We ran r2SCAN meta-GGA on amorphous InGaZnO₄ with an O vacancy (sample mean) (remark: a learned potential made the glass; not checked against measurements) and found that its long-range migration barrier from the lowest-energy site, charge state +2 is 1.35 eV.
When H_i in a-In-Ga-Zn-O (In:Ga:Zn = 4:2:3) (simulation cell of 168 atoms, sample ID 6) is calculated with HISS (remark: a learned potential made the glass; the activation energy is too high, to judge by measurements; the highest saddle's energy is only estimated), the long-range migration barrier from the lowest-energy site, charge state +1 is 1.17 eV.
We ran HSE06 hybrid DFT on O vacancy in amorphous In–Ga–Zn–O with a cation ratio In:Ga:Zn of 1:4:1 (simulation cell of 174 atoms, sample ID 6) (remark: a learned potential made the glass; not checked against measurements; the highest saddle's energy is only estimated) and found that its long-range migration barrier from the lowest-energy site, charge state +2 is 1.69 eV.